Computed values

a-Ni72Al18O10, quenched from the melt, FM start, no thermal vibrations by LDA + Kubo-Greenwood on PBEsol geometries (remark: the same calculation in PBEsol missed its lab check on glasses; its elements have begun to separate, so it may depend on the cell's size; a learned potential made the glass) → residual resistivity of one spin channel alone (spin parallel to the starting moments) 230 μΩ cm, residual resistivity of one spin channel alone (spin antiparallel to the starting moments) 210 μΩ cm